monoclinic As2BaS6Si (P2_1, no. 4), without spin polarization | r²SCAN | mean atomic volume: 27.9 Å³/atom
orthorhombic NbSb2Th2Zr (Immm, no. 71) | r²SCAN | mean atomic volume: 26.2 Å³/atom